TaVPd4Ni2 (space group C222, orthorhombic) by DFT-r2SCAN -> magnetization M 0.13 Bohr magnetons per atom
CoInRu4 (space group Pm, monoclinic) by PBEsol+DMFT -> largest long-lived d-shell local moment in the paramagnetic state 0.426 μ_B, largest instantaneous d-shell magnetic moment 1.595 μ_B, quasiparticle mass renormalisation 1.395
C20H16 (space group P-1, triclinic), at 3 GPa by HISS -> theoretical direct band gap 3.909 eV, directionally averaged hole effective mass (harmonic mean) 2.165 m₀
SnPbCd2Br4I4 (space group P-1, triclinic), +2.25% biaxial strain parallel to (100) by DFT (LDA) -> CBM effective mass 0.34 m₀
Pd2TeSeO6 (space group Cm), -1% uniaxial strain along [010] by GW (G₀W₀@HSE06) -> theoretical direct band gap 2.990 eV
NiAg3O6 (space group Cmmm, orthorhombic), using the NiCu3O6 cell parameters by DFT-PBEsol -> near-Fermi-level density of states (DOS, window half-width ≈ 0.2 eV) 0.677 states/eV per atom
Cd7Se5Te2 (space group R3m) by MACE-MPA-0 (machine-learned potential) -> mean atomic volume 32.1 A^3/atom
Ta3MnFe2 (space group P4/mmm) by DFT-PBEsol -> density ρ 14.08 g/cm3, average nearest-neighbour interatomic distance 2.624 Å, unit-cell parameter a 3.030 Å, c-axis length 9.116 Å, ⟨dNN⟩ (Ta site, 8-fold coordination) 2.627 Å
C28H20N2O4 (space group C2/c, monoclinic) by DD-r²SCANH -> theoretical band gap 2.55 eV
NiAuCu3In (space group P-6m2, hexagonal) by DFT-r2SCAN -> mean atomic volume 14.1 A^3/atom
KLaSn2O6 (space group P4/mmm, tetragonal) by DFT-r2SCAN -> theoretical direct band gap 2.842 eV
Ta11W (space group Cmmm, orthorhombic) by EAM (force field) -> bulk modulus B 201 GPa